Simulation summary

[r2SCAN+rVV10 with independent particles and HSE06's gap, where absorption reaches 1 per μm] CuZn2AlS4 in #82: photon energy at α = 1 × 10⁴ cm⁻¹ = 3.18 eV